Calculated properties

DFT-HSE06 predicts that a silicon–carbon defect pair (Si_Hf–C_O) in hafnium oxide (HfO2) in Pca2_1, orthorhombic (charge +1, spin 1/2, on the O site with 4 Hf at a mean 2.18 Å, about C1 symmetry, nucleus: Hf with 7 O at 2.01 to 2.36 Å, 3.23 Å from the atom with the most spin) (remark: the electron may be partly the host's own) has a Voronoi atomic spin population ρ of 0.008 electrons, a site-projected net spin of p character (PAW sphere) of 0.001 electrons and an atomic d spin population ρ_d (PAW sphere) of 0.006 electrons.
ωB97M-V/SMD//B3LYP-D4 predicts that the Ge(GeH3)2(OH)-GeH3 germanium cluster model with its Ge-Ge bond oxidized by H2O2 and HF in aqueous solution (1 mol dm⁻³ preassociated etchant, 3 further water molecules treated explicitly, oxidation in more than one elementary step) (remark: this method missed its lab check; no saddle was found, so a constrained structure stands in for it) has a ΔE_el(separated reactants → TS1, Ge–O formation + H transfer) of 3.5 kJ/mol.
optB88-vdW//rev-vdW-DF2 gives CH3OH(ads) on Ir(211) precovered with cyclopentadienyl (Cp) groups at 1.6 per nm² (slab cell with a surface area of 1.82 nm²) (remark: the same calculation in rev-vdW-DF2 missed its lab check on clean surfaces) an adsorption energy, with more negative values meaning stronger binding of -0.82 eV.
DFT-r2SCAN gives the B-for-Si substitution at the coincidence interface of O-terminated α-quartz SiO2(0001) on tetragonal MoSi2(110) (solute on the most compressed Si site, one per 1.59 nm², 9:7 cell match, 19° rotation, SiO2 strain 4.4% and 4%) (remark: not checked against measurements; an idealized interface, with no sites tried inside the SiO2; the partner has distorted) an E_seg relative to a substitutional site in bulk MoSi2 (negative if bound) of -0.48 eV.
r2SCAN molecular dynamics gives a recoiling B atom in BN in F-43m (bonded to 4 N, 184-atom cell at 0 K, kicked along [-1 1 0.2], 43° from pointing at a bonded neighbour, on a line that passes 0.3 Å from the B atom 2.5 Å ahead, one trajectory after a recoil of 117 eV) a potential energy relative to the perfect crystal at 23.14 fs of 65.34 eV, a potential energy relative to the perfect crystal at 33.89 fs of 85.89 eV, a potential energy relative to the perfect crystal at 51.09 fs of 78.41 eV, a potential energy relative to the perfect crystal at 77.07 fs of 69.66 eV, a potential energy relative to the perfect crystal at 114.93 fs of 62.19 eV and a potential energy relative to the perfect crystal at 171.02 fs of 53.01 eV.
optB88-vdW//rev-vdW-DF2 gives the reaction AlH3(N(CH3)3)* → AlH3* + N(CH3)3* on Al-terminated γ-TiAl(110) precovered with 8.8 Cl per nm² (slab cell with a surface area of 1.37 nm²) (remark: the same calculation in rev-vdW-DF2 missed its lab check on clean surfaces' barriers; the layer has a lower arrangement that the search missed; the surface itself rearranges; counts from the reactant's rearranged layer; the search may have missed a lower arrangement of the layer; may include a further rebuilding of the surface; the layer is metastable; only an estimate, as no saddle converged) a transition-state energy relative to the gas-phase reactant of -0.89 eV and a change in transition-state energy from the clean surface, with both energies relative to the gas of -0.04 eV.
DFT-HSE06 predicts that interstitial silver in alpha-alumina (charge 0, spin 1/2, about C3 symmetry, nucleus: O with 4 Al at 1.92 to 2.11 Å and 1 Ag at 2.27 Å, 4.03 Å from the atom with the most spin, mean of 3 alike) (remark: this charge is never the stable one) has an a_iso(¹⁷O) of -4.75 MHz, a ¹⁷O dipolar hyperfine coupling T (A∥ = a_iso + 2T) of -1.12 MHz, an e²qQ/h for ¹⁷O of 1.96 MHz, an electric field gradient asymmetry parameter of 0.53, a Voronoi atomic spin population ρ of 0.005 electrons and a site-projected net spin of p character (PAW sphere) of 0.002 electrons.
ωB97M-V/SMD//B3LYP-D4 predicts that the second transition state in the aqueous cleavage of the Si-O bond of Si(CF3)(OH)2-OSiH3 (a cluster model of a low-k film or a silane's monolayer) by HF with H3O⁺ (3 further explicit waters, etchant at 1 mol/L, its parts already together, associative path; at this point: H transfer) has a Wiberg bond index of the Si–O bond to the leaving group of 0.45, a q_IAO(central Si) of 1.79 e and an IAO atomic charge on the departing O atom of -0.91 e.
r2SCAN+rVV10 gives a C atom (bonded to N and 3 C; one of 2 alike) of intact adsorbed SiH2(NHtBu)2 on bare MgO(100) (coverage 0.71 per nm²) a length of the C–N bond of 1.49 angstrom, a bond length d(C-C) of 1.53 angstrom and a vertical distance above the highest heavy atom of the adsorbate-free surface of 3.5 angstrom.
r2SCAN ΔSCF on r2SCAN+rVV10 geometries predicts that a surface Zn atom (bonded to 3 O, and to O of the adsorbate; 1.3 Å below the adsorbate-free surface's top heavy atom; one of 2 alike) beside the adsorbed product of the step OH* + tBuOH → OtBu* + H2O on hydroxylated wurtzite ZnO(0001) surface with 5.6 OH per nm² in bridge sites (surface coverage 0.92 nm⁻²) (remark: the slab has an unscreened polarization field; the slab's own field lowers the top's lines by roughly 0.2 eV against the substrate's; its calibration, in a metal, may not carry over; the product may have lower forms) has a Zn 2p3/2 core-level binding energy (CLBE, from the surface's pre-adsorption vacuum level, aligned to one measured peak) of 1024.31 eV.
HSE06 ΔSCF predicts that a Si atom (bonded to 3 Si at 2.31 to 2.33 Å and 1 Sb at 2.54 Å; bonded to the added Sb; 2.1 Å into the Si from the Si/SiO2 interface at the channel's upper face) at a Si dangling bond (backed by two Si and one O) with Sb in place of the Si (charge 0; 0.3 Å into the Si from the Si/SiO2 interface at the channel's upper face) in a stack of HfO2/SiO2 on Si(001) (remark: atoms' shifts narrowly missed their lab check; one small model of the interface; the frozen core made Si's shifts 12% too large in test molecules) has a Si 2p core-level shift relative to the mean binding energy inside defect-free Si of -0.34 eV.
rev-vdW-DF2//r2SCAN+rVV10 gives the etch step (*N)2(*NH)SiF + H2O(g) → (*N)2SiF(OH)···*NH2 (H2O adding across the Si-N back bond (to *NH)) on a-Si3N4 (4.3 F nm⁻², 4.3 NH nm⁻²) (at the Si initially bonded to F (1.59 Å) and three N (1.69, 1.80 and 1.84 Å), 1.16 nm² cell) (remark: not checked against measurements; one patch of a glass that a learned potential made; one site of one small amorphous model; the surface is metastable, as it has a lower form) an energy of adsorption before reaction (negative = favourable) of -0.58 eV.